First-principles data

Task: estimate the r²SCAN result for Ni6Ge2B in P-62m, hexagonal.
Answer: ε_2^inter(0.5 eV) 42, ε_2^inter(0.75 eV) 23, ε_2^inter(1 eV) 25, ε_2^inter(1.25 eV) 23, ε_2^inter(1.5 eV) 23 and ε_2^inter(2 eV) 23

Q: What does r2SCAN+rVV10 give for Cs3Ca2PaTe6 in C2/m?
A: The average Bader volume of Cs is 40.4 Å³, the average Bader volume of Ca is 15.2 Å³, the average Bader volume of Pa is 22.3 Å³ and the average Bader volume of Te is 50.9 Å³.

Task: estimate the r2SCAN+rVV10 shifted to the HSE06 gap result for LiSbO2 in P21/c.
Answer: refractive index n_b at 589 nm 1.98, n_c(589 nm) 2.05 and refractive index n_a at 589 nm 2.08

Task: estimate the r2SCAN+rVV10 result for Rb2Ag2PuSe4 in C2/m.
Answer: net spin moment 0.0 Bohr magnetons per atom

Q: What does r²SCAN give for MoNiPt4 in P2/c, monoclinic?
A: The net spin moment is 0.0 Bohr magnetons per atom.

Task: estimate the r²SCAN result for Pd6B in C2/c, monoclinic (remark: metallic, and in good metals electrons carry most of the heat).
Answer: ratio of bulk to shear moduli (K/G) 4.13, speed of longitudinal sound waves 4.57 km/s, shear wave velocity 1.95 km/s, mean sound speed 2.21 km/s, Debye temperature θ_D 273 K and minimum phonon thermal conductivity 0.81 W/m·K

Task: estimate the r²SCAN result for YFePd6 in P4/mmm, tetragonal.
Answer: 4d orbital population per Y atom (occupied states) 2.0, centre of gravity of the occupied Y 4d states with respect to the Fermi energy -2.79 eV, 3d orbital population per Fe atom (occupied states) 6.3, centre of gravity of the occupied Fe 3d states with respect to the Fermi energy -4.09 eV, 4d orbital population per Pd atom (occupied states) 9.3 and centre of gravity of the occupied Pd 4d states with respect to the Fermi energy -2.70 eV

Q: What does r²SCAN give for cubic Laves phase NdMg2 (remark: metallic, and in good metals electrons carry most of the heat)?
A: The ratio of bulk to shear moduli (K/G) is 1.93, the speed of longitudinal sound waves is 4.18 km/s, the shear wave velocity is 2.31 km/s, the mean sound speed is 2.58 km/s, the Debye temperature θ_D is 255 K and the minimum phonon thermal conductivity is 0.54 W/m·K.

Q: What does r²SCAN give for CuZn2GaS4 in I-42m?
A: The 3d orbital population per Cu atom (occupied states) is 9.8, the normalized first moment of the occupied Cu 3d projected density of states about the VBM is -1.31 eV, the 3d orbital population per Zn atom (occupied states) is 10, the normalized first moment of the occupied Zn 3d projected density of states about the VBM is -7.02 eV, the 4s orbital population per Ga atom (occupied states) is 1.0 and the normalized first moment of the occupied Ga 4s projected density of states about the VBM is -8.69 eV.

Task: estimate the r2SCAN+U result for Ce(OH)2Cl in P21/m, monoclinic.
Answer: ∂E_g/∂p -11.7 meV/GPa, theoretical dE_g/d ln V 0.61 eV, theoretical derivative of the smallest direct gap with respect to ln V 0.60 eV, d ln M/d ln V 0.02 and bulk modulus (K) 52.7 GPa

Task: estimate the r²SCAN result for Sc2RhGe3 in Cm, monoclinic.
Answer: average interband contribution to Im(ε) in the 800–2500 nm range 46

Task: estimate the r2SCAN+rVV10 shifted to the HSE06 gap result for K3ScPu2S6 in C2/m.
Answer: theoretical absorption threshold measured from the band-gap energy 0.05 eV, E_onset (direct absorption, α = 10/μm) 3.18 eV, α at 589 nm (direct transitions only) 0.00 per μm and theoretical maximum power conversion efficiency of a 0.5 μm thick solar cell from direct absorption 11.2 %

Q: What does r2SCAN+rVV10 give for KCu2Br2Cl in Cmcm?
A: The conduction-band density-of-states effective mass is 0.37 m0, the conduction-band effective DOS at 300 K is 5.6e+18 cm^-3, the energy of the next conduction band above the lowest one is 1.35 eV, the effective hole mass is 10 m0, the valence band DOS mass is 12 m0 and the effective density of states for holes at T = 300 K is 1e+21 cm^-3.

Q: What does r2SCAN+U+rVV10 give for CsCu2TcI8 in C2/m, monoclinic?
A: The net spin moment is 0.0 Bohr magnetons per atom.

Q: What does r²SCAN give for NiPd3Zn12 in P4/mmm, tetragonal?
A: The average Bader volume of Ni is 13.1 Å³, the average Bader volume of Pd is 17.5 Å³ and the average Bader volume of Zn is 12.6 Å³.

Task: estimate the r²SCAN result for Gd2Si2O7 in P21/c, monoclinic.
Answer: effective density of states for holes at T = 300 K 2.1e+20 cm^-3, separation of the two highest valence bands in the VBM spin channel 0.00 eV and energy separation between the spin-up and spin-down valence-band maxima 0.02 eV

Task: estimate the r2SCAN+rVV10 result for BaAgAuSe2 in Cmme, orthorhombic.
Answer: conduction-band density-of-states effective mass 1.0 m0, conduction-band effective DOS at 300 K 2.7e+19 cm^-3, energy of the next conduction band above the lowest one 0.08 eV, effective hole mass 0.36 m0, valence band DOS mass 0.47 m0 and effective density of states for holes at T = 300 K 8.1e+18 cm^-3

Q: What does r²SCAN give for Ag5Cu3HP4O16 in C2/c, monoclinic?
A: The E_f is -1.5 eV atom⁻¹.

Q: What does r²SCAN give for HfPd6Au in P4/mmm, tetragonal?
A: The average Bader volume of Hf is 12.3 Å³, the average Bader volume of Pd is 16.0 Å³ and the average Bader volume of Au is 17.5 Å³.

Q: What does r²SCAN give for NbCoRuAl in F-43m, cubic?
A: The C_abs/V of a small sphere in water (400–700 nm) is 6.0 μm²/μm³ and the C_abs/V of a small sphere in water (700–1350 nm) is 3.3 μm²/μm³.

Task: estimate the r²SCAN result for Sc5IrPt2 in Pbam, orthorhombic.
Answer: E_f -1.0 eV atom⁻¹

Task: estimate the r²SCAN result for LaY2Ru in Cmcm, orthorhombic.
Answer: La atomic magnetic moment μ(La) 0.03 μB and Y atomic magnetic moment μ(Y) 0.03 μB

Task: estimate the r²SCAN result for YMgSn in I4/mmm, tetragonal.
Answer: shear elastic modulus 42.5 GPa, modulus of elasticity in tension 104 GPa, Poisson's ratio σ 0.22, density ρ 5.02 g/cc, bulk modulus (K) 61.4 GPa and elastic anisotropy index Aᵁ 0.56

Q: What does r²SCAN give for BaGe(SO4)2 in R-3m, rhombohedral?
A: The shear elastic modulus is 19.4 GPa, the modulus of elasticity in tension is 52.8 GPa, the Poisson's ratio σ is 0.36, the density ρ is 4.29 g/cc, the bulk modulus (K) is 61.6 GPa and the elastic anisotropy index Aᵁ is 2.2.

Q: What does r²SCAN give for CaLa2MgFe in P4/mmm, tetragonal?
A: The number of interstitial electrons per formula unit is 0.21.

Task: estimate the r2SCAN shifted to the HSE06 gap result for BaNpO2(PO4)·H2O in P21/c, monoclinic.
Answer: long-wavelength index of refraction 1.72, high-frequency dielectric constant ε_∞ 2.96, real part of the complex refractive index at 589 nm 1.74, long-wavelength birefringence 0.165, birefringence (λ = 589 nm) 0.170 and constringence 59

Task: estimate the HSE result for NaLiSbCl6 in P-31c, trigonal.
Answer: theoretical direct gap E_g^dir 2.62 eV and theoretical E_gap with SO coupling 0.80 eV

Task: estimate the r²SCAN result for Ni2ZrGa in P63/mmc, hexagonal.
Answer: ε_2^inter(3 eV) 16 and ε_2^inter(5 eV) 9.9

Task: estimate the r2SCAN+rVV10 result for Y6AlSb2 in P-62m, hexagonal.
Answer: d ln M/d ln V 0.27 and bulk modulus (K) 62.7 GPa

Q: What does r2SCAN + SOC give for CsHgIBr2 in P21/m, monoclinic?
A: The spin splitting ΔE_VB is 0.00 meV, the α (VB spin splitting) is 0.00 eV Å, the CB spin splitting is 0.00 meV and the conduction-band spin-splitting coefficient α is 0.00 eV Å.

Task: estimate the r2SCAN+U+rVV10 result for KCdTiCl6 in C2/c, monoclinic.
Answer: largest spin magnetic moment in an atom-centered sphere 0.84 μB

Q: What does r²SCAN give for Y3RuIr2In2Sn in Amm2, orthorhombic?
A: The ε_2^inter(3 eV) is 13 and the ε_2^inter(5 eV) is 8.3.